{"compound": "tetragonal Cd2 Se1 Te1", "space_group": "P-4m2, No. 115", "method": "HSE06", "theoretical band gap [eV]": 1.10}
{"compound": "AlB2-type ScB2", "space_group": "P6/mmm", "method": "LDA (VWN)", "theoretical band gap [eV]": 0.00, "experiment": "band gap = 0 eV (a metal, no gap)"}